Within r²SCAN+rVV10, a surface O atom (bonded to 2 Zr, and to Mo of the adsorbate; 0.9 Å below the adsorbate-free surface's top heavy atom) beside the adsorbed product of the step O-H* + MoO2Cl2 → O-MoO2Cl* + HCl on hydroxylated (001) surface of monoclinic ZrO2 with 7.5 bridging OH groups per nm² (adsorbed at a surface density of 0.93 × 10¹⁴ per cm²) (remark: the product may have lower forms) is found to have a shortest O-Zr bond distance of 2.05 angstrom, a largest bonded O–Zr distance of 2.16 angstrom and a r(O_surf–Mo_ads) of 2.13 angstrom.